Si DB backed by three N atoms near the interface of Si<sub>3</sub>N<sub>4</sub> with the polar faces of Al<sub>0.25</sub>Ga<sub>0.75</sub>N, 1.0 Å into the amorphous Si3N4 from interface 2, the N face, (000-1), of Al0.25Ga0.75N against Si3N4, total charge 0, reaction: Si-H + H′2 → Si-H′ + HH′
functional: r²SCAN
remark: one path at one site in one model; not checked against measurements
reactant-state energy measured from the neutral passivated site and a gas-phase H<sub>2</sub> molecule at infinite separation: 0.83 eV
transition-state energy relative to the isolated neutral passivated site and gas-phase H<sub>2</sub>: 2.57 eV
relative energy of the final state (zero = neutral passivated site alone + H<sub>2</sub> gas): 0.14 eV

an O dangling bond (backed by two Hf) near the interface of amorphous HfO2 on monolayer MoS2, 1.2 Å into the amorphous HfO2 from interface 1, total charge 0, reaction: O-H + H′2 → O-H′ + HH′
functional: HSE06+D3(BJ)
remark: one path at one site in one model; not checked against measurements
reactant-state energy measured from the neutral passivated site and a gas-phase H<sub>2</sub> molecule at infinite separation: -0.07 eV
transition-state energy relative to the isolated neutral passivated site and gas-phase H<sub>2</sub>: 1.19 eV
relative energy of the final state (zero = neutral passivated site alone + H<sub>2</sub> gas): -0.07 eV

an N dangling bond (backed by two Al and one Ga) near the interface of SiO2 on the polar faces of Al0.25Ga0.75N, 0.8 Å into the Al0.25Ga0.75N from interface 2, the N face, (000-1), of Al0.25Ga0.75N against SiO2, total charge 0, reaction: N-H + H′2 → N-H′ + HH′
functional: HSE06
remark: one path at one site in one model; not checked against measurements
reactant-state energy measured from the neutral passivated site and a gas-phase H<sub>2</sub> molecule at infinite separation: 0.67 eV
transition-state energy relative to the isolated neutral passivated site and gas-phase H<sub>2</sub>: 2.22 eV
relative energy of the final state (zero = neutral passivated site alone + H<sub>2</sub> gas): 0.67 eV